Computed values

formula & symmetry & system & theory & remark & result \\
\hline
ordered Li2S0.5Se0.5 & P4/mmm, tetragonal & - & DFT (LDA) & - & harmonic mean of the directional hole effective masses 0.662 m_e \\
ordered AgCl0.5Br0.5 & Fmm2, orthorhombic & (010) slab, 11.8-Å-thick slab & LAK & - & electron affinity 4.15 eV \\
ordered InGa0.5Al0.5Se3 & C2/c, monoclinic & (001) slab, 5.3-Å-thick slab & HISS & - & electron affinity 3.71 eV \\
Sc2Ni2Si & Immm, orthorhombic & (100) slab, 3.9-Å-thick slab & DFT (r2SCAN) & - & calculated band gap E_g 0.00 eV \\
Ti3GaN & P4/mbm, tetragonal & - & hybrid DFT (HSE06) & doubtful: it includes the strain energy of another functional's geometry & ΔH_f -1.06 eV/atom \\
Y2CuSe & Cmcm, orthorhombic & (100) slab, 3.9-Å-thick slab & DFT-PBEsol & - & workfunction 2.90 eV \\
Rb2Pt3S4 & Fmmm, orthorhombic & neutral hydrogen interstitial, 36-atom supercell & DFT-PBEsol & - & total spin moment per cell 0.994 Bohr magnetons; largest on-site spin moment 0.224 Bohr magnetons \\
Sn3S2Se4 & C2/m & sheet, 2 layers & HSE06@PBE & - & calculated band gap E_g 1.52 eV \\
ScCoPdAl & F-43m, cubic & (110) slab, 8.7-Å-thick slab & mBEEF & - & density of states within about 0.2 eV of the Fermi energy 0.413 states/eV per atom; spin polarization near the Fermi level 19.09 %; largest on-site spin moment 1.424 Bohr magnetons \\
MgRu2Ge2 & I4/mmm, tetragonal & (100) slab, 4.2-Å-thick slab & hybrid DFT (HSE06) & - & calculated band gap E_g 0.00 eV \\
ordered Sn0.125Ge0.125Si0.75 & P3m1, trigonal & neutral silicon monovacancy (site 5 of 6), vs. pure elements, 32 atoms/cell & DFT (LDA) & doubtful: it includes the strain energy of another functional's geometry & formation energy E_f 2.49 eV \\
ordered Ge0.75Si0.25Bi3Te5 & P31m, trigonal & - & B1WC & - & calculated largest energy gap near the Fermi level 0.454 eV; calculated gap between the highest occupied and lowest unoccupied levels 0.000 eV \\
CaTi2Ir2 & I4/mmm, tetragonal & (100) slab, 6.3-Å-thick slab & DFT (r2SCAN) & - & density of states within about 0.2 eV of the Fermi energy 0.957 states/eV per atom \\
ordered Mg1.5Cd0.5SnO4 & C2/m, monoclinic & neutral tin monovacancy, 28-atom supercell & DFT-PBEsol & - & calculated largest energy gap near the Fermi level 1.519 eV; calculated gap between the highest occupied and lowest unoccupied levels 0.000 eV \\
Li3SbS4 & I-42m, tetragonal & - & DFT (r2SCAN) & - & cell parameter a 5.654 angstrom; c-axis lattice parameter 10.91 angstrom \\
cubic BaFeO3 & Pm-3m, cubic & antimony-for-iron substitution, 1 in every 7 substituted & v2-sregTM & - & density of states within about 0.4 eV of the Fermi energy 0.209 states/eV per atom; spin polarization near the Fermi level -27.14 %; total spin moment per cell 22.87 Bohr magnetons; largest on-site spin moment 3.178 Bohr magnetons \\